DFT results

r2SCAN meta-GGA run on VTi (No. 11) finished: mean atomic volume = 15.9 A^3/atom
r²SCAN+rVV10 run on Al2BiSe4 (No. 126) finished: mean atomic volume = 27.0 A^3/atom
DFT (PBEsol) run on Ga8InPd16Zr7 (No. 225) finished: mean atomic volume = 16.1 A^3/atom
r2SCAN meta-GGA run on MAX-phase GaMo2C finished: mean atomic volume = 13.2 A^3/atom